{"formula": "γ-Na2MoO4", "xc": "r²SCAN", "K0 [GPa]": 38}